DFT results

crystal	symmetry	functional	bulk modulus [GPa]
rhombohedral Li2TaSbO6	R3, No. 146	DFT-PBEsol	135